Computed values

Crystal  Symmetry  Functional  Result
Mg4N4Ti  #2  r²SCAN  pressure derivative of the band gap 14.3 meV/GPa; calculated ∂Eg/∂(ln V) -1.90 eV; calculated V(∂Eg^dir/∂V) -2.72 eV; bulk modulus (K) 132 GPa
C20H28CuNa2O26  #12  r2SCAN+rVV10  main component Vzz of the EFG tensor at Na 0.82 ×10²¹ V/m²; EFG asymmetry (Na) 0.40; Na NQCC (absolute value) 2.07 MHz; maximum sodium nuclear quadrupole resonance (NQR) frequency 1.06 MHz; main component Vzz of the EFG tensor at Cu -23.6 ×10²¹ V/m²; EFG asymmetry (Cu) 0.34
Ba4BiS2  #63  r2SCAN+rVV10  total spin magnetic moment with spin-orbit coupling 0.98 μB per formula unit
Au3GeSr  #107  r²SCAN  maximum ρλ over the transport axes 17.3 ×10⁻¹⁶ Ω m²
Ba5F2HfN4  #38  r²SCAN  electron effective mass for density of states calculations 0.64 m₀; 300 K effective density of conduction-band states NC 1.3e+19 per cm³; splitting between the lowest and second-lowest conduction bands 0.83 eV; hole mass 1.4 m₀; m*_DOS,h 2.2 m₀; effective density of states for holes at room temperature 8.3e+19 per cm³
Ba2GaS5Te  #36  r2SCAN+rVV10  plasma frequency 2.00 eV; rms electron group velocity at EF 8.72 ×10⁵ m/s; ρ·λ 107 ×10⁻¹⁶ Ω m²; ħω_p,min 0.01 eV; largest principal plasma frequency 3.46 eV; ρλ product along the best axis 35.7 ×10⁻¹⁶ Ω m²
O4Sr2Ta  #139  r²SCAN  net magnetization 0.00 μB/atom
AsPt8Zn2  #123  r²SCAN  n(Pt 5d) per atom summed over filled states 9.0; occupied Pt 5d band centre relative to EF -3.28 eV; n(Zn 3d) per atom summed over filled states 10; occupied Zn 3d band centre relative to EF -7.04 eV; n(As 4s) per atom summed over filled states 1.6; occupied As 4s band centre relative to EF -12.49 eV
Mg3O8Ta2  #64  r²SCAN  bulk modulus B 112 GPa
Ca11GaP9  #45  r²SCAN  main component Vzz of the EFG tensor at Ga -2.60 ×10²¹ V/m²; EFG asymmetry (Ga) 0.84; Ga NQCC (absolute value) 10.7 MHz; maximum gallium nuclear quadrupole resonance (NQR) frequency 5.97 MHz
CrFeIr2  P4/mmm  r²SCAN  net magnetization 0.00 μB/atom
Al2CoMn  #139  r²SCAN  optical absorption per unit volume of a small spherical particle in water between 400 and 700 nm 14 μm²/μm³; optical absorption per unit volume of a small spherical particle in water between 700 and 1350 nm 4.3 μm²/μm³